Simulation summary

MgZrIrIn [F-43m]; r2SCAN; mean electron effective mass 1.06 m_e
Pt₅Cu₆Zn [#71], (001) face, 17.1 Å slab; r2SCAN; density of states within about 0.2 eV of the Fermi level 0.460 states/eV per atom